| formula | space group | case | theory | remark | result |
|---|---|---|---|---|---|
| Si(110), with one H on each top Si atom | - | etch step (*Si)(*SiH)SiF2 + HCl(g) → (*Si)SiClF2 + *SiH2 (HCl breaking the Si-Si chain bond; once the site has reacted with 1 HF), 1.25 nm² cell | transition-state theory on RPBE//r2SCAN+rVV10 | r2SCAN+rVV10 missed its lab check on barriers | log10 reaction rate (s⁻¹ per free site, from gas, 1 Torr, 25 °C) -21.6; log10 reaction rate (s⁻¹ per free site, from gas, 1 Torr, 250 °C) -11.1; log10 reaction rate (s⁻¹ per free site, from gas, 1 Torr, 600 °C) -5.4 |
| Ta-doped Σ11(113)[11̄0] symmetric tilt grain boundary in bcc Mo | - | Mo-site substitution, solute areal density 1.01 nm⁻² | LAK + Landauer transport | the same calculation in r2SCAN missed its lab check on pure metals' clean boundaries; may not be converged | added area-specific resistance vs. the undoped boundary -0.001 fΩ m²; RA 0.909 fΩ m²; mean reflection coefficient for electrons 51.6 %; area-normalized Landauer conductance 0.5683 ×10¹⁵ S/m² |
| wurtzite InN | P63mc | C on In's site | DFT-r2SCAN | - | minimum C–N interatomic distance in charge state +1 1.41 angstrom; Δr(C) from the lattice site, q = +1 0.65 angstrom |
| O vacancy in a-In₂O₃ | - | simulation cell of 180 atoms, sample ID 7 | HISS | a learned potential made the glass; not checked against measurements | Ec − E(+2/0), lowest-energy site for each charge state -0.15 eV |
| the aqueous conversion of [Ni(C2H4NO2)(H2O)4]⁺ (octahedral, triplet, ligand bound by 1 O on N and 1 carbonyl O, protonated at amide N) to [Ni(C2H4NO2)(H2O)5]⁺ (octahedral, triplet, ligand bound by 1 carbonyl O, protonated at amide N) | - | balanced by liquid water; ligand, in any protonation state: acetohydroxamate | r2SCAN-D4/SMD//B3LYP-D4 with no outer waters | not checked against measurements; a structure keeps a stray imaginary mode | standard Gibbs energy change at 25 °C 24.9 kJ/mol |
| M-phase (P21/c) Hf₀.₅Zr₀.₅O₂ (110) film with 8 layers of metal ions and vacuum on both sides | - | 2×1 slab model, Hf and Zr on alternating atomic planes, nothing adsorbed | r2SCAN+rVV10 | not checked against measurements | mean bond length in cation plane 7 from the higher-E_vac surface 2.129 angstrom; mean bond length in cation plane 8 from the higher-E_vac surface 2.072 angstrom |
| glassy InGaZnO₄ | - | O atom (bonded to 2 In and 2 Ga; 3.70 Å from the defect) at an O vacancy holding one H (charge +1; as H on metal; the missing O was bonded to 1 In, 2 Ga and 1 Zn; nearest metals Zn at 2.0 Å, Ga at 2.2 Å, In at 2.3 Å, Zn at 3.3 Å and Ga at 3.4 Å) | HSE06 on r2SCAN geometries | such values missed their lab check; a learned potential made the glass; includes a lasting rearrangement of the glass | electric quadrupole coupling constant C_Q of the O-17 nucleus -1.67 MHz |
| Ru(0001), with a full layer of H in fcc hollows | - | Ti atom (in C8H25N4Ti, which has no bond to the surface; bonded to 4 N) of reacted Ti(NMe2)4 (turned into C8H25N4Ti (with H from the slab, with no bond to the surface)), coverage 0.99 per nm² | r2SCAN ΔSCF on r2SCAN+rVV10 geometries | its lab check passed, but had no case like this; its calibration, in a metal, may not carry over; other products may be lower; a charge-transfer final state, so the main line may lie higher; less sure for a transition metal in a compound | Ti 2p3/2 BE (vs. EF, one-point calibration to experiment) 455.63 eV |
| IrSi (iridium monosilicide) | Pnma, No. 62 | Si-on-Ir antisite (Si_Ir) | DFT-r2SCAN | the perfect crystal would probably distort at 0 K; the crystal distorts easily, so it may depend on the cell | defect relaxation volume (96-site supercell) 3.5 Å^3; Bader charge of the Si antisite atom 0.63 e |
| gaseous BHMe2 | - | name: dimethylborane | B2GP-PLYP-D3(BJ)//ωB97X-D3(BJ) | - | ionisation energy (vertical) 11.30 eV; adiabatic ionization energy 10.21 eV |
| gaseous MoCp(allyl)(CO) | - | name: (allyl)(carbonyl)(cyclopentadienyl)molybdenum | ωB97M-V//ωB97X-D3(BJ) | - | Mo 4d contribution to the orbital occupied by the extra electron at the optimized anion geometry 58 %; C 2p contribution to the orbital occupied by the extra electron at the optimized anion geometry 25 %; O 2p contribution to the orbital occupied by the extra electron at the optimized anion geometry 14 %; excess-electron orbital RMS radius (optimised anion) 1.8 angstrom |
| gas-phase dissociative electron attachment e⁻ + AlCl2(OPh) → AlCl2⁻ + OPh | - | - | B2GP-PLYP-D3(BJ)//ωB97X-D3(BJ) | not checked against measurements; spin-contaminated | thermochemical reaction threshold ΔE(0 K) 2.05 eV |
| a-SiO₂ with 4.1 Si-CH₃ groups/nm² | - | etch step (*O)2Si(CH3)2 + H2O(g) → (*O)Si(CH3)2(OH) + *OH (H2O breaking the Si-O back bond), at the Si atom initially bonded to two O (1.64, 1.65 Å) and two C (1.84, 1.85 Å), 1.64 Å bond cleaved, 1.45 nm² surface cell | r2SCAN+rVV10 | one patch of a glass that a learned potential made; one site of one small amorphous model | ZPE correction to Ea (adsorbed state → TS) -0.05 eV; transition-state ZPVE relative to that of the separated reactants 0.01 eV; ZPE correction to the reactant adsorption energy 0.07 eV |
| hydroxylated monoclinic ZrO2(-111), with 4.5 bridging OH per nm² | - | reaction O-H* + HfCl4 → O-HfCl3* + HCl at a full inhibitor layer of butanal (bound by butanal + H* → C4H9O*; 3.0 per nm²), 1.33 nm² cell | optB88-vdW//r2SCAN+rVV10 | not checked against measurements; a lower path may exist; from a constrained structure, not a true saddle; the top may be a constrained point on the way into the layer | ΔE‡ relative to the separated reactants -0.10 eV; ΔE‡ shift of the TS level by the inhibitor (inhibited − uninhibited, best site on each) 2.00 eV |
| rhombohedral BTO | - | O-site B (B_O) | r2SCAN with HSE06 band edges | not converged with the cell's size; a charge may not be stable; the carriers may be the host's own; the host's gap is unsure | (3-/2-) CTL above the VBM 3.66 eV; (3-/2-) CTL below the CBM 0.29 eV |
| Co (cobalt) | P6₃/mmc, No. 194 | cleavage along a (0001) plane doped with Sb at Co sites, 1 Sb per 4 primitive in-plane unit cells (planar density 4.78 × 10¹⁴ cm⁻²), electrically neutral cell, fracture plane between layers initially 1.98 Å apart | RPBE on rescaled PBEsol geometries | not checked against measurements | change in rigid work of separation per Sb atom relative to the pure crystal -1.49 eV; maximum traction under rigid separation (estimated at the PBEsol peak-traction opening) 22.2 GPa; relative change in peak traction with respect to the pure crystal, estimated at the PBEsol peak opening -23.2 % |
| 4-monolayer-thick WSe₂ film stacked as AbA BaB AbA BaB | - | sites labeled bottom to top, uppercase for anions and lowercase for cations | DFT (LDA) | not checked against measurements | absolute VBM position (referenced to the vacuum above) -5.087 eV; CB edge position vs. top vacuum level -4.106 eV |
| gaseous SeEtCl | - | name: chloro(ethyl)selenium | ωB97M-V//ωB97X-D3(BJ) | not checked against measurements | ionisation energy (vertical) 8.73 eV; adiabatic ionization energy 8.63 eV; VEA 0.00 eV; adiabatic EA 1.46 eV; vertical photodetachment energy of the anion 2.98 eV |
| Si-doped rutile TiO₂ (1 Si replacing Ti in 8 formula units) | - | C2 phase, (110) film, biaxial strain of +2% | r2SCAN+rVV10 | not checked against measurements; for one orientation of the dopants | mean titanium–ligand distance 1.960 angstrom; shortest Ti bond length 1.852 angstrom; CN_eff(Ti) 5.8; maximum atomic displacement of Ti relative to its ideal position 0.12 angstrom; mean silicon–ligand distance 1.775 angstrom; shortest Si bond length 1.726 angstrom |
| CsCl-type CaHg | - | r²SCAN geometry | DFT-HSE06 | - | average Fermi velocity 10.9 ×10⁵ m/s |
| amorphous Ga-Zn oxide (Ga:Zn = 5:1) | - | 15 O atoms (those within 4 Å of the defect) at an O vacancy holding two H (charge 0; as two H on metals; the missing O was bonded to 3 Ga; nearest metals Ga at 1.6 Å, Ga at 2.0 Å, Ga at 2.1 Å, Ga at 3.5 Å and Ga at 3.5 Å) | DFT-r2SCAN | not checked against measurements; a learned potential made the glass | average O 1s XPS binding-energy shift (initial-state approximation, referenced to the same atoms without the defect) -0.03 eV |
| clean TiN(100) | - | Hf atom (bonded to 4 O, and to N of the surface) of intact adsorbed Hf(OMe)4, adsorbed at an areal density of 0.86/nm² | RPBE ΔSCF on r2SCAN+rVV10 geometries | not checked against measurements; less sure for a transition metal in a compound | core-level Hf 4f7/2 binding-energy shift (relative to Hf bonded to 4 O in gaseous Hf(OMe)4, after adding the adsorbate-free surface's work function) -2.84 eV |
| homogeneous gas reaction HfCl₄ + SiCl₂ → Hf(SiCl₃)Cl₃ (bond insertion) | - | - | PBE0-D3(BJ)//ωB97X-D3(BJ) | the same calculation in ωB97M-V missed its lab check on transition metals' reaction enthalpies; the bond is only partly broken in the product | 298 K reaction enthalpy -53.1 kJ/mol |
| Pb-doped tetragonal (P42/nmc) Hf₀.₅Zr₀.₅O₂ with Pb on 3.12% of cation sites and compensating vacancies on 1.56% of O sites | - | zero pressure, one Zr₁₆Hf₁₅PbO₆₃ SQS | r2SCAN+rVV10 | - | CN_eff(Pb) 5.7; mean Pb bond length 2.397 angstrom; CN_eff(Hf) 6.4; mean Hf bond length 2.129 angstrom; CN_eff(Zr) 6.5; mean Zr bond length 2.148 angstrom |